Calculated properties

r2SCAN on r2SCAN+rVV10 geometries predicts that the adsorbed product of the step O-AlMe2* + H2O → O-AlMe(OH)* + CH4 (earlier: AlMe3 monomer binds at O-H and loses Me as CH4) on silanol-terminated SiO2 (α-cristobalite, (101) face) with 4.9 single ≡Si–OH sites per nm² (coverage 0.61 per nm²) (remark: the product may have lower forms) has a change in vacuum level on adsorption (after minus before) of -0.15 eV. r2SCAN+rVV10 gives a surface W atom (bonded to 10 W, and to Al of the adsorbate; level with the adsorbate-free surface's top heavy atom; one of 2 alike) beside reacted AlCl3 (split into AlCl (on W) and 2 × Cl (on W)) on clean (110) surface of tungsten (coverage 0.88 per nm²) (remark: other products may be lower) a shortest W–W bond length of 2.65 Å, a d_max(W–W) of 3.27 Å and a d(W–Al_ads) of 2.57 Å. transition-state theory on rev-vdW-DF2//r2SCAN+rVV10 predicts that the reaction MoO2Cl2 → MoO2Cl* + Cl* at a full inhibitor layer of ethanethiol (bound by EtSH → C2H5S* + ½ H2; 5.0 per nm²), less one molecule per cell, on TiN (100), bare (1.78 nm² cell, gas at 10 Pa) (remark: not checked against measurements; from a constrained structure, not a true saddle; its electronic state is in doubt; other bonds change too; the inhibitors move aside, over an unknown barrier; the product can fall back, so it assumes a further step that takes 1 s; with estimated vibrations) has a log10 of the net turnover frequency in s⁻¹ at 250 °C, neglecting competing reactions of 1.3, a log10 of the net turnover frequency in s⁻¹ at 400 °C, neglecting competing reactions of 1.2 and a log10 of the net turnover frequency in s⁻¹ at 550 °C, neglecting competing reactions of 0.6. rev-vdW-DF2 gives zinc monoxide (ZnO) (remark: not checked against measurements; has imaginary modes) an enthalpy of formation at 298 K from solid Zn and O2 gas at 1 bar (harmonic approximation) of -1.539 eV per atom. rev-vdW-DF2 with HSE06 band edges gives a Mo-on-Si substitution (Mo_Si) in 3C-carborundum (with the pure elements as reservoirs) (remark: not checked against measurements) a defect formation energy E^f for a mid-gap Fermi level of 3.76 eV and a lowest-formation-energy charge state at midgap of 1 e. r2SCAN+rVV10 gives wurtzite ZnO with Na on 4.17% of the cation sites and Al on 4.17% of the cation sites (stress-free, one quasi-random Zn44Na2Al2O48 cell) a volume/cation of 23.47 Å^3, a unit-cell c/a ratio of 1.610 and an average internal structural parameter u of 0.3801. r2SCAN+rVV10 predicts that the reaction Si-O + HCl → Si-Cl + H-O of one molecule with one Si-O bond in carbon-doped oxide (SiCOH) with two CH3 for every three Si (amorphous Si27C18O45H54 model) (at one 1.63 Å bond picked for a low transition state, with the attacked Si bonded to 3 O and 1 C, and the leaving O to 2 Si at an angle of 140° to the bond) (remark: the glass is a bond-switching model) has a calculated zone-centre energy gap of the cell prior to the molecule's arrival of 6.12 eV, a calculated cell bandgap at the Γ point with the molecule adjacent, prior to reaction of 6.19 eV, a calculated supercell bandgap at the Γ point in the transition state of 5.73 eV and a calculated supercell band gap at Γ in the product state of 6.12 eV. r2SCAN molecular dynamics predicts that a recoiling N atom in Si3N4 (β-Si3N4 structure, off the threefold axes, bonded to 3 Si, 182-atom cell at 0 K, kicked about 3° off [-1010], 55° from pointing at a bonded neighbour, on a line that passes 0.5 Å from the N atom 4.1 Å ahead) (remark: not checked against measurements) has a minimum recoil energy to leave any persistent lattice defect of 16.4 eV and a displacement threshold energy Ed for creating a Frenkel pair of any atom of 16.4 eV. transition-state theory on optB88-vdW//r2SCAN+rVV10 predicts that H2 adsorbed on bare CoSi2(111), ending in a Si-Co-Si trilayer (1.10 nm² cell, gas at 10 Pa) (remark: not checked against measurements) has a log10 of the equilibrium fractional coverage by the intact molecule at 250 °C, ignoring reactions of -5.8. CCSD(T)//ωB97X-D3(BJ) gives the gas-phase dissociation SiH3(vinyl) → SiH3 + C2H3 (remark: not checked against measurements) a BDE at 0 K of 4.07 eV. transition-state theory on r2SCAN+rVV10 gives tetrakis(dimethylamido)hafnium adsorbed on a full inhibitor layer of butanal (bound by butanal → C4H7O* + ½ H2; 5.9 per nm²), less one molecule per cell, on bare molybdenum(110) (1.54 nm² cell, gas at 10 Pa) (remark: not checked against measurements; with estimated vibrations) a log10 of the equilibrium fractional coverage by the intact molecule at 250 °C, ignoring reactions of -8.7. CCSD(T)//ωB97X-D3(BJ) gives dissociative electron ionisation of an isolated FeO molecule into Fe⁺, neutral O and 2 outgoing electrons (remark: not checked against measurements; a large triples correction; a ground state's spin is unsure) a thermochemical reaction threshold ΔE(0 K) of 11.94 eV.